[DFT-PBEsol] MgSe₂ in C2/m, monoclinic, (100)-oriented surface, film 9.2 angstroms in thickness (remark: doubtful): work function φ = 5.27 eV
[DFT-PBEsol] W₂P₃ in C2/m, monoclinic, (001)-oriented surface, film 7.6 angstroms in thickness: work function φ = 4.76 eV
[hybrid DFT (HSE06)] Mg₃WRh₄ in I4/mmm, tetragonal, (100)-oriented surface, film 8.7 angstroms in thickness: work function φ = 4.40 eV
[DFT (r2SCAN)] Ba₂Sr₇, (10-11) film, approximately 10 Å thick, {811} in cubic notation, with yttrium replacing the outermost strontium: work function φ = 2.60 eV
[hybrid DFT (HSE06)] LaIrAs₂, (11-20) film, ~10 Å thick, indexed on the ordered crystal's axes: work function φ = 3.81 eV
[DFT (r2SCAN)] PdNiP, (100) film, ca. 14 Å thick, in the ordered crystal's own setting, outermost Ni sites occupied by Co: work function φ = 5.04 eV
[DFT-PBEsol] CaZn₄Al₂ in I4/mmm, tetragonal, (101)-oriented surface, film 12.3 angstroms in thickness: work function φ = 4.44 eV
[r2SCAN+rVV10] Hf₂NiSi₂ in C2/m, monoclinic, (010)-oriented surface, film 5.8 angstroms in thickness: work function φ = 4.38 eV
[hybrid DFT (HSE06)] LaAg2Sn2 in I4/mmm, (100) surface, 9.0 Å film: work function φ = 3.80 eV
[SG4] PtNi₂CuAl₄ in P4mm, tetragonal, (110)-oriented surface, film 10.3 angstroms in thickness: work function φ = 4.71 eV
[r2SCAN+rVV10] PbTe3 in P4/nmm, (100) surface, 6.7 Å film: work function φ = 4.82 eV
[HISS] WMo₄S₄Se₆, Br_Se center (site 1 of 6) in a sheet, 1/12 substitution (remark: doubtful): work function φ = 4.70 eV
[r2SCAN+rVV10] TiPdNiGa in F4̄3m, cubic, (110)-oriented surface, film 8.5 angstroms in thickness: work function φ = 4.38 eV
[hybrid DFT (HSE06)] Co₂AsTe₂, Al_As center in a sheet, 1/7 substitution (remark: doubtful): work function φ = 5.23 eV
[DFT (LDA)] CaCuAs in P6̄m2, hexagonal, (112̄0)-oriented surface, film 10.2 angstroms in thickness (remark: doubtful): work function φ = 3.95 eV
[DFT (r2SCAN)] Nb₅Mo₄Ru in P4/mmm, tetragonal, (110)-oriented surface, film 4.5 angstroms in thickness: work function φ = 4.43 eV
[DFT-PBEsol] MnB4, (010) film, about 11 Å thick, with C for the outermost B: work function φ = 5.63 eV
[DFT-PBEsol] La₂SbSe in R3̄m, rhombohedral, (112̄0)-oriented surface, film 11.1 angstroms in thickness: work function φ = 3.03 eV
[DFT-PBEsol] Pt₄AuSn in P2₁/m, monoclinic, (001)-oriented surface, film 20.8 angstroms in thickness: work function φ = 5.13 eV
[AM05] Ti2CoGa in P4/mmm, (110) surface, 3.9 Å film: work function φ = 3.46 eV
[DFT (LDA)] HfVS₂Se₂ in Cm, monoclinic, sheet, N = 2 layers (remark: doubtful): work function φ = 5.81 eV
[DFT (r2SCAN)] Sc₂TiB₆ in P6/mmm, hexagonal, (101̄0)-oriented surface, film 9.3 angstroms in thickness: work function φ = 3.67 eV
[WC] La₄PdNi in P4/mcc, tetragonal, (101)-oriented surface, film 7.1 angstroms in thickness: work function φ = 2.23 eV
[DFT-PBEsol] TiNb₄Ge₃ in I4/mcm, tetragonal, (101)-oriented surface, film 9.0 angstroms in thickness: work function φ = 4.15 eV
[r2SCAN+SOC] Mg₃Ir₂PdIn₃ in P6̄2m, hexagonal, (101̄0)-oriented surface, film 13.3 angstroms in thickness: work function φ = 4.14 eV
[r2SCAN+D3(BJ)] HfZrTaS₆ in P312, trigonal, sheet, number of layers: 1: work function φ = 5.28 eV
[BLYP] TaW₂SnS₈, V_S⁰ center (next to 2 Sn and 1 W) in a sheet, calculated in a cell of 36 atoms (remark: doubtful): work function φ = 5.20 eV
[SOGGA] Mg2PdAu8 in C2/m, (001) surface, 18.6 Å film: work function φ = 4.74 eV
[BEEF-vdW] VSn₃SSe₇ in Cm, monoclinic, sheet, N = 2 layers (remark: doubtful): work function φ = 5.87 eV
[DFT (r2SCAN)] In₈Sn₃ in C2/m, monoclinic, (100)-oriented surface, film 5.1 angstroms in thickness: work function φ = 4.17 eV
[MGGAC] Pd₇Cu₅, (100) film, approximately 7 Å in thickness, {10-10}-oriented in the parent hexagonal frame, nickel in place of the outermost copper: work function φ = 4.91 eV
[DFT-PBEsol] MgSc2Hf in R-3m, (10-10) surface, 9.2 Å film: work function φ = 3.47 eV